Calculated properties

NiZnSb in F-43m; r²SCAN; bulk modulus 112 GPa
B2 ruthenium monoaluminide in Pm-3m, No. 221; PBEsol; bulk modulus 221 GPa [measured: bulk modulus = 208 GPa]
hexagonal titanium vanadium aluminum boride TiV2AlB4 in P63/mmc, No. 194; PBEsol; bulk modulus 212 GPa
orthorhombic yttrium palladium selenide Y2PdSe in Cmcm, No. 63; r²SCAN; bulk modulus 85 GPa